Calculated properties

DFT-r2SCAN gives KLiBa₂Ir₂O₉ [P6₃/mmc] (remark: the magnetic order is undecided) a largest atomic moment of 0.93 μB and a magnetisation of 0.00 T.

DFT-HSE06 predicts that IrZnAl [I4mm] has a largest atomic moment of 0.09 μB and a magnetisation of 0.02 T.

r2SCAN+U gives Mn2Ti3GeO12 [Cmm2] a largest atomic moment of 2.60 μB, a magnetisation of 0.00 T and a lead of parallel spins over the best other order of -1 meV per magnetic atom.

DFT-r2SCAN predicts that HfTiCrC3 [P-6m2] has a largest atomic moment of 1.13 μB, a magnetisation of 0.00 T, a size of the spin polarisation at Fermi level of 0.00 % and a lead of parallel spins over the best other order of -59.6 meV per magnetic atom.

r2SCAN+U gives RbCrTiV₂O₈ [Cm] (remark: the magnetic order is undecided) a largest atomic moment of 2.39 μB, a magnetisation of 0.39 T and a lead of parallel spins over the best other order of 0.0 meV per magnetic atom.

DFT-r2SCAN predicts that MgMnNi₄Ge₂ [Fd3̄m] has a largest atomic moment of 3.62 μB, a magnetisation of 0.53 T, a size of the spin polarisation at Fermi level of 34 % and a lead of parallel spins over the best other order of 25 meV per magnetic atom.

DFT-r2SCAN predicts that BaLaNbVO₆ [P4̄2₁m] has a largest atomic moment of 1.61 μB, a magnetisation of 0.00 T, a size of the spin polarisation at Fermi level of 0.00 % and a lead of parallel spins over the best other order of -128 meV per magnetic atom.

r2SCAN+U gives NaCaFe6Ti7TaO24 [R3] (remark: the magnetic order is undecided) a largest atomic moment of 3.43 μB, a magnetisation of 0.00 T and a lead of parallel spins over the best other order of 0.0 meV per magnetic atom.

DFT-r2SCAN gives antiperovskite Mn3CuN [Pm-3m] (remark: the magnetic order is undecided) a largest atomic moment of 3.18 μB, a magnetisation of 2.04 T, a size of the spin polarisation at Fermi level of 6 % and a lead of parallel spins over the best other order of 2 meV per magnetic atom. As measured, Mn3CuN (tetragonal, P4/mmm) has an ordered moment of 1.12 μB (for Mn, Mn III site, approximate).

DFT-r2SCAN gives Li5Zn2Ni3In5O15 [Cmcm] a largest atomic moment of 1.59 μB, a magnetisation of 0.00 T and a lead of parallel spins over the best other order of -123 meV per magnetic atom.

r2SCAN+U predicts that Mg4NiO5 [P63/mmc] has a largest atomic moment of 1.67 μB, a magnetisation of 0.00 T and a lead of parallel spins over the best other order of -41 meV per magnetic atom.

r2SCAN+U gives NiNbSbO₆ [P4̄2₁m] a largest atomic moment of 1.71 μB, a magnetisation of 0.00 T and a lead of parallel spins over the best other order of -4 meV per magnetic atom.

DFT-r2SCAN gives Ba4Ir3O10 [Cmce] (remark: the magnetic order is undecided) a largest atomic moment of 0.21 μB, a magnetisation of 0.05 T, a size of the spin polarisation at Fermi level of 97 % and a lead of parallel spins over the best other order of 0.0 meV per magnetic atom.

DFT-r2SCAN predicts that CoFeN₂ [P4̄m2] has a largest atomic moment of 2.74 μB, a magnetisation of 0.29 T and a size of the spin polarisation at Fermi level of 22 %.

r2SCANh gives Ca₂CuWO₆ [P1̄] a largest atomic moment of 0.73 μB, a magnetisation of 0.00 T and a lead of parallel spins over the best other order of -10 meV per magnetic atom.

DFT-r2SCAN predicts that MnAlAsSe [Pmm2] has a largest atomic moment of 4.24 μB, a magnetisation of 0.00 T and a lead of parallel spins over the best other order of -123 meV per magnetic atom.

DFT-HSE06 predicts that Ag₂NiGa₂Te₅ [C2] has a largest atomic moment of 1.45 μB, a magnetisation of 0.00 T and a lead of parallel spins over the best other order of -15 meV per magnetic atom.

r2SCAN+U predicts that Ni₂O₃ (dinickel trioxide) [C2/m] has a largest atomic moment of 1.65 μB, a magnetisation of 0.00 T and a lead of parallel spins over the best other order of -64 meV per magnetic atom.

DFT-r2SCAN gives CrTiN₂ [R3̄m] a largest atomic moment of 2.23 μB, a magnetisation of 0.65 T, a size of the spin polarisation at Fermi level of 81 % and a lead of parallel spins over the best other order of 132 meV per magnetic atom.

DFT-r2SCAN predicts that V₂MnFe₅ [P4/mmm] has a largest atomic moment of 2.98 μB, a magnetisation of 1.27 T and a size of the spin polarisation at Fermi level of 17 %.

DFT-r2SCAN gives V3Co2SiO [Fd-3m] a largest atomic moment of 1.24 μB, a magnetisation of 0.62 T, a size of the spin polarisation at Fermi level of 96 % and a lead of parallel spins over the best other order of 50 meV per magnetic atom.

DFT-r2SCAN predicts that Ta3V2CrC [Fd-3m] (remark: the magnetic order is undecided) has a largest atomic moment of 0.26 μB, a magnetisation of 0.08 T, a size of the spin polarisation at Fermi level of 10 % and a lead of parallel spins over the best other order of 2 meV per magnetic atom.

DFT-r2SCAN gives LiCaFeAs₂ [Cccm] a largest atomic moment of 2.96 μB, a magnetisation of 0.00 T, a size of the spin polarisation at Fermi level of 0.00 % and a lead of parallel spins over the best other order of -121 meV per magnetic atom.

DFT-r2SCAN gives Zn2MnS3 [Imm2] a largest atomic moment of 4.16 μB, a magnetisation of 0.00 T and a lead of parallel spins over the best other order of -63 meV per magnetic atom.

DFT-r2SCAN gives BaLa₂O₂ [I4/mmm] a largest atomic moment of 0.24 μB, a magnetisation of 0.00 T, a size of the spin polarisation at Fermi level of 0.00 % and a lead of parallel spins over the best other order of -7 meV per magnetic atom.

DFT-r2SCAN gives alpha-NiS [P63/mmc] a largest atomic moment of 1.21 μB, a magnetisation of 0.00 T and a lead of parallel spins over the best other order of -272 meV per magnetic atom. When it is measured, the ordered moment is 1.7 μB (nickel arsenide structure, for Ni, low-temperature antiferromagnetic phase).

DFT-r2SCAN predicts that Fe₃Ir [Fm3̄m] has a largest atomic moment of 3.08 μB, a magnetisation of 2.20 T, a size of the spin polarisation at Fermi level of 18 % and a lead of parallel spins over the best other order of 177 meV per magnetic atom.

DFT-r2SCAN predicts that Ni2CrWO8 [P1] has a largest atomic moment of 1.54 μB, a magnetisation of 0.00 T and a lead of parallel spins over the best other order of -21.2 meV per magnetic atom.

DFT-r2SCAN gives La₂NdTe₃ [P6̄2m] (remark: 4f moments left out) a largest atomic moment of 0.33 μB, a magnetisation of 0.15 T, a size of the spin polarisation at Fermi level of 11 % and a lead of parallel spins over the best other order of 7 meV per magnetic atom.

r2SCAN+U gives LaCu₄Ti₂TaO₁₂ [P1̄] a largest atomic moment of 0.75 μB, a magnetisation of 0.00 T and a lead of parallel spins over the best other order of -2.5 meV per magnetic atom.

r2SCAN+U gives Ca2Cu3O4Cl2 [I4/mmm] (remark: the magnetic order is undecided) a largest atomic moment of 0.68 μB, a magnetisation of 0.07 T and a lead of parallel spins over the best other order of -119 meV per magnetic atom.

DFT-r2SCAN predicts that Mn2NSe [Cmcm] (remark: the magnetic order is undecided) has a largest atomic moment of 3.31 μB, a magnetisation of 0.00 T, a size of the spin polarisation at Fermi level of 0.00 % and a lead of parallel spins over the best other order of -272 meV per magnetic atom.